Calculated properties

ordered chalcopyrite zinc tin phosphide, (110) surface plane, 7.9 Å thick; HSE06@PBE; EA 4.28 eV [measured: ZnSnP2 (chalcopyrite, I-42d): electron affinity 4.25 eV]